First-principles data

NiIrGeSi (Pm) by rev-vdW-DF2 → calculated band gap 0.00 eV
cubic MnRbF3 by PBEsol → D_calc 4.410 g cm⁻³, avg. NN distance r_NN 2.276 Å, unit-cell parameter a 4.204 Å, mean bond length between the Rb site and its 12 nearest neighbours 2.973 Å; vs experiment: density = 4.317 g/cm³ (cubic perovskite, 300 K, X-ray density), a = 4.25 Å (cubic, X-ray diffraction)
TiMg intermetallic (Pm-3m) by PBE → atomic volume 19.0 Å³ per atom
ordered Cd0.75Mg0.25Te (Cmmm) by PBEsol → DOS within ~0.2 eV of E_F 0.364 states/eV per atom